DFT (PBEsol) predicts that LaScO3 [R3c] (remark: doubtful: the cell and its end members may not have kept one structure) has an energy relative to the composition-weighted average of La2O3 and Sc2O3 in their R-3c forms of -77.82 meV atom⁻¹.
r2SCAN meta-GGA predicts that Pd8Al2Sb [C2/m] has a unit-cell parameter a of 14.15 angstrom, a lattice parameter b of 4.073 angstrom, a unit-cell edge length c of 6.187 angstrom, a calculated density of 10.10 g/cc, an average nearest-neighbor distance of 2.513 angstrom and a lattice angle β of the conventional cell of 108.7 °.
DFT (PBEsol) gives Y3BiO4Se2 [Amm2] a hole conductivity effective mass (directional harmonic mean) of 0.617 m_e, a GH of 34.50 GPa, a polycrystalline Young's modulus (Hill) of 91.51 GPa, a max. Γ phonon freq. (computed cell) of 592.5 1/cm, an energy relative to the composition-weighted average of Bi2O2Se and Y2O2Se in their I4/mmm forms of 9.219 meV atom⁻¹ and a ν_VRH of 0.326.
AM05 predicts that the (100) surface of LaFe2PN [Cmcm] (5.6 Å film) (remark: doubtful: it includes the strain energy of another functional's geometry) has a specific surface energy of 2.08 J m⁻².
HSE06 hybrid DFT predicts that a (010) slab of Ba2SiO2S2 [P21/m] (9.1-Å-thick slab) has an ionization potential of 6.13 eV.
r²SCAN+D3(BJ) predicts that the neutral point defect Va_{Se} (site 4 of 5) in SnPt4Se10 [P-3m1] (45-site supercell, all Δμ = 0 relative to the elemental phases) has an energy of formation of 2.18 eV.
HSE06 hybrid DFT predicts that SrEu3Mg4Bi8 [Amm2] has a net magnetic moment μ of 1.31 μ_B/atom.
r²SCAN+D3(BJ)-ATM predicts that ThZrTiO6 [Cm] (remark: doubtful) has an electron band mass of 3.82 m_e.
evGW0@r²SCAN gives Mg4SiGe [P4/mmm] a theoretical bandgap of 0.46 eV.
HSE12 predicts that Ta2Nb2CN3 [P-3m1] has a theoretical bandgap of 0.00 eV.
DFT (PBEsol) gives the point defect Zn_{Ge} in Ti5Ge2Bi [Fmmm] (1 of 8 replaced) a density of states within about 0.4 eV of the Fermi energy of 1.058 states/eV per atom.
DD-PBE0 predicts that the neutral point defect Va_{Cs} in Cs2CaMnF6 [Fm-3m] (periodic cell with 30 atoms) has a M_tot per cell of 14 μB and a highest spin moment of any atom of 4.519 μB.
r2SCAN meta-GGA gives Y3ZnAg2 [P-3m1] a calculated density of 6.455 g/cc, an average nearest-neighbor distance of 3.087 angstrom, a unit-cell parameter a of 5.098 angstrom, a unit-cell edge length c of 6.261 angstrom, an average distance from Ag to its 8 nearest neighbors of 3.126 angstrom and an average distance from Zn to its 8 nearest neighbors of 3.123 angstrom.
PET-OMat-S (machine-learned potential) predicts that a (101) slab of K2MnCl4Br2 [I4/mmm] (22.6-Å-thick slab) has a specific surface energy of 0.03 J m⁻².
r²SCAN+rVV10 gives a (110) slab of Ta4CoAl [P4/mcc] (8.8-Å-thick slab) a density of states within about 0.2 eV of the Fermi energy of 1.080 states/eV per atom.
HISS predicts that the point defect Ta_{Zr} in Zr2MnIr2NiAl2 [P-4m2] (1 of 8 replaced) has a density of states within about 0.4 eV of the Fermi energy of 0.235 states/eV per atom.